Computed values

OH adsorbed on Si(100)-(2×1), with one Cl on each dimer atom, coverage 0.85 per nm², intact by rev-vdW-DF2//r2SCAN+rVV10 (remark: not checked against measurements; at best metastable, as a reacted form is lower in r2SCAN+rVV10; a bond of the surface opens) => Ead (negative values indicate attraction to the surface) -2.79 eV
H2 adsorbed on Al-terminated RuAl(100) precovered with 7.4 Al per nm², 1.07 nm² cell by optB88-vdW//rev-vdW-DF2 (remark: the same calculation in rev-vdW-DF2 missed its lab check on clean surfaces; a stray imaginary mode, so a lower structure may lie near) => adsorption energy, with more negative values meaning stronger binding -0.10 eV, change in adsorption energy relative to the clean surface (positive = weaker binding) -0.04 eV
H* on clean α-Al2O3(1-102), 0.82 adsorbates per nm² by r2SCAN+rVV10 (remark: not checked against measurements) => Ead (negative values indicate attraction to the surface) -0.79 eV, binding energy relative to ½ H2 (negative = more stable than ½ H2) 1.54 eV
imidazole adsorbed on β-Si3N4(0001) with 6.0 NH2 and 6.0 NH per nm², coverage 0.67 per nm², intact by RPBE-D3//r2SCAN+rVV10 (remark: not checked against measurements) => Ead (negative values indicate attraction to the surface) -0.61 eV
BiMe3 adsorbed on α-cristobalite SiO2(101) with 4.9 single silanols per nm², intact molecule, surface coverage 0.61 nm^-2 by HSE06-D3//r2SCAN+rVV10 (remark: the same calculation in r2SCAN+rVV10 missed its lab check) => Ead (negative values indicate attraction to the surface) -0.56 eV
methanol molecule adsorbed on the clean (110) surface of In0.5Ga0.5As, intact molecule, surface coverage 0.69 nm^-2 by r2SCAN+rVV10 (remark: this method missed its lab check; the alloy is an ordered stand-in) => Ead (negative values indicate attraction to the surface) -1.03 eV
Mo(C6H6)2 adsorbed on an amorphous Si2N2O surface terminated with 1.7 NH2, 3.4 OH and 3.4 NH groups per nm², intact molecule, surface coverage 0.85 nm^-2 by ωB97M-V//r2SCAN+rVV10 (remark: not checked against measurements; one small patch, and a learned potential made the glass; the surface is metastable, as it has a lower form) => Ead (negative values indicate attraction to the surface) -0.93 eV
Ni(acac)2 adsorbed on Si-terminated NiSi2(111), acac: acetylacetonate by rev-vdW-DF2 (remark: this method missed its lab check) => adsorption energy, with more negative values meaning stronger binding -1.79 eV, energy of formation from Ni(s), CH4(g), H2O(g) and H2(g) 9.36 eV